Simulation summary

crystal & space group & functional & result \\
\hline
C$_{18}$H$_{14}$CuN$_8$ & P$\bar{1}$, no. 2 & HSE06 & highest Cu on-site moment magnitude within atom-centered spheres 0.76 μ_B \\
MnFe2F8 & I-42m & HSE06 & highest Mn on-site moment magnitude within atom-centered spheres 4.20 μ_B; highest Fe on-site moment magnitude within atom-centered spheres 4.06 μ_B \\